First-principles data

## SiO2(101) (α-cristobalite, 4.9 single silanols/nm²), band of the C-C stretch of CH bonded to two C and Hf (mixed with the bend of CH bonded to two C and Hf; the 2nd highest in wavenumber of 3 such; 6 modes per cell) at the reacting site after the step O-H* + Hf(MeCp)2Me(OMe) → O-Hf(MeCp)2(OMe)* + CH4, 1.6 nm² cell
r2SCAN+rVV10 results
remark: such values missed their lab check in r2SCAN+rVV10; the product may have lower forms
harmonic freq. (intensity-weighted avg.): 1413 1/cm
harmonic vibrational frequency upon H-to-D isotopic substitution: 1362 1/cm

## amorphous Al2O3 with 7.2 OH per nm², reaction O-H* + Mo(NMe2)4 → O-Mo(NMe2)3* + HNMe2 (Mo(NMe2)4 = tetrakis(dimethylamido)molybdenum) at a full inhibitor layer of (dimethylamino)trimethylsilane (bound by SiMe3(NMe2) + H* → SiC3H9* + C2H7N; 2.7 per nm²), less one molecule per cell,, 1.11 nm² cell
rev-vdW-DF2//r2SCAN+rVV10 results
remark: not checked against measurements; one patch of a glass that a learned potential made; the slab has a lower form
ΔE, separated reactants → adsorbed products: -0.41 eV
overall reaction energy, separated reactants to separated products: -0.33 eV

## fully F-covered Si(111) (one terminal F per top Si), surface F atom (bonded to Si; level with the surface's top heavy atom; one of 9 alike)
r2SCAN on r2SCAN+rVV10 geometries results
remark: an idealized termination
ground-state partial charge on F from Bader analysis: -0.84 e
net Bader charge of the core-ionized fluorine atom, core-hole charge included: -0.04 e

## the gas-phase dissociative electron attachment e⁻ + SeH(CF3) → SeH⁻ + CF3
B2GP-PLYP-D3(BJ)//ωB97X-D3(BJ) results
remark: not checked against measurements
thermodynamic threshold (T = 0 K): 0.56 eV

## gaseous NbF5, name: niobium pentafluoride
binary-encounter-Bethe (BEB) theory on Hartree-Fock orbitals with an ωB97M-V threshold results
remark: not checked against measurements; Hartree-Fock's electronic state may differ from DFT's
maximum total ionisation cross section by electron impact: 7.94 Å²
incident electron energy at maximum ionization cross section: 126 eV

## non-crystalline In–Ga–Zn oxide with [In]:[Ga]:[Zn] = 3:1:2, 13 O atoms (those within 4 Å of the defect) at interstitial H (charge -1; as H on metal; nearest metals In at 1.7 Å, Ga at 1.9 Å, Zn at 2.9 Å, Ga at 3.0 Å and Ga at 3.2 Å)
r2SCAN results
remark: not checked against measurements; a learned potential made the glass; usually not the lowest form at this charge; without the cell's charged background, about 0.2 eV higher per unit of positive charge
mean initial-state ΔE_B(O 1s) relative to the same atoms with no defect: -0.23 eV

## amorphous In-Zn mixed oxide with a molar In-to-Zn ratio of 5:1, O atom (bonded to 3 In at 2.11 to 2.18 Å), defect-free, quenched sample 1
r2SCAN with semicore states results
remark: such values missed their lab check; a learned potential made the glass
electric quadrupole coupling constant C_Q of the O-17 nucleus: 4.24 MHz

## hydrogenated silicon-rich silicon nitride (SRN, a-SiN:H, H atomic fraction 13%) represented by Si52N56H16, reaction Si-Si + HF → Si-F + H-Si of one molecule with one Si-Si bond, at one 2.41 Å bond picked as typical, with the attacked Si bonded to 1 H, 2 N and 1 Si, and the leaving Si to 3 N and 1 Si at angles of 107°, 110° and 111° to the bond
transition-state theory on r2SCAN+rVV10 results
remark: not checked against measurements; the glass is a bond-switching model; other bonds change too; no tunnelling or back reaction
lg A at 25 °C (prefactor A in s⁻¹, incl. ZPVE contribution): 14.2
log10 of the reaction rate constant k in s⁻¹ at 400 °C, starting from the molecular precursor state beside the bond: 1.8
log10 per-bond rate (s⁻¹, equilibrated with 1 bar of gas, 400 °C): -4.9
lg A at 400 °C (prefactor A in s⁻¹, incl. ZPVE contribution): 13.5
log10 of the reaction rate constant k in s⁻¹ at 900 °C, starting from the molecular precursor state beside the bond: 6.7
log10 per-bond rate (s⁻¹, equilibrated with 1 bar of gas, 900 °C): -0.3

## gas-phase dissociation BMe(NMe3) → B(NMe3) + CH3
B2GP-PLYP-D3(BJ)//ωB97X-D3(BJ) results
remark: not checked against measurements
bond dissociation energy at 0 K: 3.47 eV

## bare W(110), surface W atom (bonded to 10 W, and to C of the adsorbate; level with the adsorbate-free surface's top heavy atom; one of 3 alike) beside reacted tricarbonyl(2,3-dimethylbutadiene)ruthenium (split into C8H10O2Ru (on W) and CO (on W)), coverage 0.88 per nm²
RPBE ΔSCF on r2SCAN+rVV10 geometries results
remark: its lab check passed, but had no case like this; other products may be lower
W 4f7/2 core-level binding energy relative to E_F (calibrated against one experimental peak): 31.10 eV
ΔBE(W 4f7/2) vs. the substrate peak: -0.29 eV

## gaseous Rh(iPr-amd)(CO), name: carbonyl(N,N'-diisopropylacetamidinato)rhodium
ωB97X-D3(BJ) results
shortest Rh–N bond length (central atom to ligand): 1.996 angstrom
longest center-to-ligand Rh–N distance: 2.088 angstrom
Rh–C distance (center to ligand): 1.842 angstrom
minimum C-Rh-N angle: 102 degrees
largest angle subtended at Rh by C and N: 166 degrees
∠N–Rh–N: 64 degrees

## reaction Mo(PhEt)2* + O* → Mo(PhEt)* + cyclo[C(CH2CH3)(O)CHCHCHCHCH]* on Mo(110), PhEt: ethylbenzene
optB88-vdW//rev-vdW-DF2 results
remark: the same calculation in rev-vdW-DF2 missed its lab check; the path may rise further; only an estimate, as no saddle converged
reaction barrier referenced to the separately adsorbed reactants: 1.53 eV

## O vacancy near the interface in HfO2/SiO2/Si(001), 4.5 Å into the amorphous HfO2 from interface 2, the first interface of SiO2 with HfO2, at a site bonded to 3 Hf, Fermi level at the VBM of Si, against O2 molecules
r2SCAN results
remark: one site in one model; not converged with the cell's size; a lower structure may be missing; not checked against measurements
defect formation energy E_f for q = +2: 4.22 eV

## baddeleyite-type HfO2, vacancy-Y pair (Vac_{O}–Y_{Hf}), charge 0, spin 1/2, on the O site with 3 Hf at a mean 2.08 Å, about C1 symmetry, nucleus: Y with 6 O at 2.14 to 2.29 Å, part of the defect, 4.03 Å from the atom with the most spin
DD-PBE0 on HSE06 geometries results
remark: hardly checked against measurements for such a metal; the isotropic part lacks core polarization
isotropic part of the ⁸⁹Y hyperfine tensor: -46.5 MHz
anisotropic ⁸⁹Y hyperfine parameter b (A∥ = a + 2b): -4.70 MHz

## polar Pca2₁ phase of ZrO2 with 3.12 cat.% Y and 3.12 cat.% Nb, stress-free, one quasi-random Zr30YNbO64 cell, uniform polarization reversal with the polar and spacer layers swapping roles
HSE06 on r2SCAN+rVV10 geometries results
remark: not checked against measurements; the band's highest image may be no saddle; may be too low, as this method's own top may lie elsewhere; another path to the same state is lower
polarisation switching barrier: 37.5 meV per formula unit

## Si DB backed by three N atoms near the interface of Si3N4 with the polar faces of Al0.25Ga0.75N, 1.0 Å into the amorphous Si3N4 from interface 2, the N face, (000-1), of Al0.25Ga0.75N against Si3N4
HSE06 results
remark: one site in one model
total spin magnetic moment (q = 0): 1 μB
shortest bond length of the Si atom, to N, charge state 0: 1.761 angstrom
net atomic charge on the Si atom from IAO population analysis, charge state 0: 1.09 e
max. Hirshfeld spin per atom (Si, q = 0): 0.56 μB

## the reaction Ti(cyclo[CCHCHCHCH])(N(CH3)2)3* → Ti(N(CH3)2)3* + cyclo[CCHCHCHCH]* on Si-terminated C54-TiSi2(111)
r2SCAN+rVV10//rev-vdW-DF2 results
remark: this method puts whole depositions too far uphill; the surface itself rearranges
ΔE_rxn (species adsorbed separately): -0.13 eV

## Σ13 (431)[-111] symmetric tilt grain boundary in diamond-cubic C
PBEsol results
remark: from thin grains and few k-points, so it can be tenths of an eV off; the cell has a built-in field
highest occupied state energy referenced to the bulk valence-band maximum: -0.14 eV
E_LUL − E_CBM,bulk: -0.15 eV

## wurtzite-phase Al0.67Sc0.33N (0001) layer between two grounded Ti-terminated TiN (111) contacts, 8 cation planes thick, ordered alloy with zigzag chains of the rarer cation, rock-salt TiN strained to fit the film, single domain, with 1/3 N added for each outermost cation at its top interface, polarized toward the top interface
RPBE on r2SCAN+rVV10 geometries results
remark: not checked against measurements; the electrode is strained by up to 5.6%
out-of-plane E-field in the film (negative if depolarizing): 5.1 MV/cm

## gaseous GaH(NH3), name: amminehydridogallium
CCSD(T)//ωB97X-D3(BJ) results
remark: not checked against measurements; the ion is at best metastable; a dipole-bound anion wouldn't show in this basis
adiabatic electron affinity (anion is a weakly bound complex of fragments): -0.06 eV

## dipolar dissociation (DD) channel e⁻ + ReI2 → I⁻ + [ReI]⁺ + e⁻ (gas phase)
r2SCAN-D4//ωB97X-D3(BJ) results
remark: not checked against measurements
thermodynamic threshold (T = 0 K): 7.92 eV

## SiMe3Cl adsorbed on Ru(0001), with a quarter layer of O in hcp hollows (2×2), coverage 0.99 per nm², reacted: split into SiC3H9 (on O) and Cl (on Ru), 1 Si-Cl bond opened
r2SCAN+rVV10 results
remark: not checked against measurements; other products may be lower
adsorption energy of the reacted state relative to the gas-phase molecule (negative if exothermic): -2.12 eV

## In2O3 in the amorphous state, O atom (of a hydroxyl; neighbours In at 2.24 Å (which has 5 O), In at 2.31 Å (6 O), In at 2.44 Å (5 O); H at 0.972 Å; 0.97 Å from the defect) at interstitial H (charge -1; as a hydroxyl; nearest metals In at 2.6 Å, In at 2.7 Å, In at 2.7 Å, In at 3.2 Å and In at 3.2 Å)
r2SCAN results
remark: such values missed their lab check; a learned potential made the glass; it may ionize in a larger cell; metals trap two of the electrons, and in HSE06 such forms are almost never as stable as charge +1; includes a lasting rearrangement of the glass
electric quadrupole coupling constant C_Q of the O-17 nucleus: -6.32 MHz
EFG asymmetry parameter η: 0.33

## junction of two C11b-phase WSi2(110) electrodes with interfacial F at an areal density of 7.1 atoms nm⁻², listed from the bottom up, close-packed rows parallel
r2SCAN results
remark: this method missed its lab check; an idealized interface; the parted faces rebuild; a lower structure may exist
interface-stack work of separation, weakest plane: 1.60 J m⁻²

## amorphous In-Ga mixed oxide with a molar In-to-Ga ratio of 1:1, O atom (bonded to 3 Ga; 3.50 Å from the defect) at interstitial H (charge +1; as a hydroxyl; nearest metals Ga at 2.4 Å, In at 2.7 Å, In at 2.8 Å, Ga at 3.1 Å and Ga at 3.3 Å)
r2SCAN results
remark: such values missed their lab check; a learned potential made the glass
electric quadrupole coupling constant C_Q of the O-17 nucleus: 5.94 MHz
EFG asymmetry parameter η: 0.22

## yttrium- and germanium-doped Pca2_1 ZrO2 with the two dopants on 6.25% and 3.12% of the cation sites respectively and 1.56% of the O sites vacant for charge compensation, stress-free, one quasi-random Zr29Y2GeO63 cell, single domain, axis 1 the long one and 3 along the polarization as counted from fluorite
r2SCAN+rVV10 results
remark: not checked against measurements; functionals disagree widely
33 component of the piezoelectric strain tensor d: -1.7 pm/V
d33,f (clamped film, along c): -3.06 pm/V

## an O vacancy near the interface of monoclinic HfO2(001) on amorphous SiO2, 0.6 Å into the amorphous SiO2 from interface 2, at a site bonded to 1 Hf + 1 Si
HSE06 results
remark: one site in one model; this method missed its lab check
U_eff = E(q+1) + E(q−1) − 2E(q) at q = 0: 2.18 eV
U_eff = E(q+1) + E(q−1) − 2E(q) at q = -1: 0.53 eV

## the gas-phase protolysis MoF6 + HCl → MoClF5 + HF
ωB97M-V//ωB97X-D3(BJ) results
remark: this method missed its lab check on activation energies; part of the path wasn't followed, so the barrier may be higher
ΔH‡(298 K) relative to separated reactants on the singlet surface: 91.6 kJ/mol

## non-crystalline In–Ga–Zn oxide with [In]:[Ga]:[Zn] = 1:3:6, Zn atom (bonded to 4 O; to 5 O without the defect; 3.19 Å from the defect) at interstitial H (charge -1; as H on metal; nearest metals Ga at 1.6 Å, Zn at 2.0 Å, Zn at 2.1 Å, Zn at 3.2 Å and Zn at 3.3 Å)
LAK on r2SCAN geometries results
remark: such values missed their lab check; a learned potential made the glass; usually not the lowest form at this charge
⁶⁷Zn quadrupolar coupling constant C_Q: -18.8 MHz

## gaseous In(SiCl3)Cl2, name: dichloro(trichlorosilyl)indium
ωB97M-V without VV10//ωB97X-D3(BJ) results
net dipole moment: 2.15 D

## hydroxylated (-111) surface of monoclinic ZrO2 with 4.5 bridging OH groups per nm², gain peak (mostly the umbrella of CH3 bonded to Si) in the infrared difference spectrum (after less before, reacting groups only, field normal to the surface, 20 cm-1 line width) of the step O-H* + SiMe3(NMe2) → O-SiMe3* + HNMe2, 1.3 nm² cell
r2SCAN+rVV10 results
remark: such values missed their lab check in r2SCAN+rVV10; the product may have lower forms
harm. freq.: 1274 1/cm

## electron-induced dipolar dissociation of gaseous SiCl3(OAc) into SiCl3⁺ and OAc⁻
ωB97M-V//ωB97X-D3(BJ) results
remark: not checked against measurements
thermodynamic threshold (T = 0 K): 9.61 eV